Simulation summary

According to PBEsol, SrGaAs [P3m1] has a heat of formation of -0.72 eV/atom. At the LDA level, Ga$_{5}$Sb$_{3}$Se$_{3}$ [Pmm2] (remark: doubtful: it includes the strain energy of another functional's geometry) shows a heat of formation of -0.28 eV/atom. According to LDA, Ga7P5Sb2 [R3m] (remark: doubtful: it includes the strain energy of another functional's geometry) has a heat of formation of -0.28 eV/atom. At the PBEsol level, Rb$_{2}$Li$_{2}$OBr$_{2}$ [I4/mmm] shows a heat of formation of -1.58 eV/atom. According to RPA@r²SCAN, hafnium sulfide (HfS) [I4$_{1}$md] has a heat of formation of -1.68 eV/atom. According to PET-OMAD-S (machine-learned potential), PbSn3Te3Se [Amm2] has a heat of formation of -0.34 eV/atom. According to PBEsol, the Mg-Hf-Au-Zn compound MgHfAu$_{4}$Zn$_{2}$ [P4/mmm] has a heat of formation of -0.42 eV/atom. At the PET-OMAD-S (machine-learned potential) level, Nb2Pd [P4/nmm] shows a heat of formation of -0.23 eV/atom. According to MACE-MPA-0 (machine-learned potential), TiTaSi2 [Immm] has a heat of formation of -0.39 eV/atom. According to vdW-DF-cx, Cd2ZnS3 [P63mc] (remark: doubtful: it includes the strain energy of another functional's geometry) has a heat of formation of -0.75 eV/atom. According to r²SCAN, Nb4Pt [I4/m] has a heat of formation of -0.30 eV/atom. According to SCAN, Sc$_{6}$Bi$_{2}$PS$_{3}$ [C2/m] (remark: doubtful: it includes the strain energy of another functional's geometry) has a heat of formation of -1.54 eV/atom. According to r²SCAN+SOC, Pb$_{3}$CdSe$_{2}$Te$_{2}$ [R3m] has a heat of formation of -0.39 eV/atom. According to TM, Cs$_{2}$Mg$_{2}$Si$_{2}$O$_{7}$ [P$\bar{3}$1m] has a heat of formation of -2.50 eV/atom. At the r²SCAN level, Cu3CdZn2S6 [P3m1] shows a heat of formation of -0.56 eV/atom. According to LDA, molybdenum gallium carbide (Mo$_{2}$GaC) [R3m] (remark: doubtful: it includes the strain energy of another functional's geometry) has a heat of formation of -0.18 eV/atom. According to r²SCAN+rVV10, the Au-Ni compound AuNi [Pm$\bar{3}$m] has a heat of formation of 0.14 eV/atom. At the PET-OMAD-S (machine-learned potential) level, the Mg-Zn compound Mg$_{5}$Zn [P$\bar{6}$2m] shows a heat of formation of 0.00 eV/atom. According to PBEsol, lutetium sulfide (Lu$_{4}$S) [R$\bar{3}$m] has a heat of formation of -0.74 eV/atom. According to r²SCAN, ordered Mg$_{0.5}$Zn$_{0.5}$O [R$\bar{3}$m] has a heat of formation of -2.30 eV/atom. According to SCAN, Sn$_{2}$Si$_{8}$GeC [Cm] (remark: doubtful: it includes the strain energy of another functional's geometry) has a heat of formation of 0.20 eV/atom. According to HSE06, Cd$_{2}$Ge$_{2}$BiAs$_{3}$ [C2] has a heat of formation of -0.07 eV/atom. According to HSE06, BeZn4S4Te [R3m] has a heat of formation of -0.84 eV/atom. According to r²SCAN+D3(BJ), LuSbO$_{4}$ [I4$_{1}$/a] has a heat of formation of -2.60 eV/atom. At the HSE06 level, Ca$_{2}$MgTeS$_{2}$ [C2/c] shows a heat of formation of -1.82 eV/atom. According to MS-PBEl, hafnium vanadium indium carbide (HfVInC) [P$\bar{3}$m1] (remark: doubtful: it includes the strain energy of another functional's geometry) has a heat of formation of -0.53 eV/atom. According to r²SCAN, CuGa3As2Se2 [P-4m2] has a heat of formation of -0.51 eV/atom. According to rev-vdW-DF2, Zr5Co4Cu [P4/mmm] (remark: doubtful: it includes the strain energy of another functional's geometry) has a heat of formation of -0.29 eV/atom. At the r²SCAN level, tantalum titanium tungsten carbide (Ta$_{3}$TiW$_{2}$C$_{3}$) [P3m1] shows a heat of formation of -0.51 eV/atom. At the HSE06 level, Ge$_{2}$C [I$\bar{4}$m2] shows a heat of formation of 0.56 eV/atom. At the PET-OMat-S (machine-learned potential) level, CaCuAsN [P4/nmm] shows a heat of formation of -0.49 eV/atom. At the vdW-DF3-opt2 level, Rb3NaI8 [Cm] shows a heat of formation of -1.27 eV/atom.